Simulation summary

[r²SCAN+rVV10] bare amorphous Al2O3, MoOCl4 adsorbed, 1.11 nm² cell (remark: one patch of a glass that a learned potential made; the adsorbed molecule has a nearly broken bond): adsorption-induced change in cell dipole moment, positive with the positive end outward = -0.02 e Å, adsorption-energy ZPE correction = 0.02 eV, molar entropy of adsorption (harmonic) at 250 °C and 1 bar = -185 J/(mol K)
[r²SCAN+rVV10] amorphous HfO₂ with 6.7 OH/nm², bis(cyclopentadienyl)ruthenium adsorbed, simulation cell cross-section 1.19 nm² (remark: one patch of a glass that a learned potential made): adsorption-induced change in cell dipole moment, positive with the positive end outward = 0.05 e Å, adsorption-energy ZPE correction = 0.03 eV, molar entropy of adsorption (harmonic) at 250 °C and 1 bar = -159 J/(mol K)
[r²SCAN+rVV10] amorphous SiO₂ with 4.1 OH/nm², WF6 adsorbed, simulation cell cross-section 1.45 nm² (remark: one patch of a glass that a learned potential made; the slab has a lower form): adsorption-induced change in cell dipole moment, positive with the positive end outward = 0.03 e Å, adsorption-energy ZPE correction = 0.02 eV, molar entropy of adsorption (harmonic) at 250 °C and 1 bar = -148 J/(mol K)
[r²SCAN+rVV10] amorphous Si₃N₄ with 4.3×10¹⁴ cm⁻² NH₂ and 4.3×10¹⁴ cm⁻² NH, benzaldehyde adsorbed, simulation cell cross-section 1.16 nm² (remark: one patch of a glass that a learned potential made; the slab has a lower form): adsorption-induced change in cell dipole moment, positive with the positive end outward = -0.13 e Å, adsorption-energy ZPE correction = 0.04 eV, molar entropy of adsorption (harmonic) at 250 °C and 1 bar = -174 J/(mol K)
[r²SCAN+rVV10] clean W(110) surface, H2O adsorbed on a full inhibitor layer of aniline (bound by aniline → C6H6N* + ½ H2; 2.0 per nm²), simulation cell cross-section 1.48 nm² (remark: includes a rearrangement of the surface): adsorption-induced change in cell dipole moment, positive with the positive end outward = -0.05 e Å, ΔΦ = 0.07 eV, adsorption-energy ZPE correction = 0.08 eV, molar entropy of adsorption (harmonic) at 250 °C and 1 bar = -142 J/(mol K)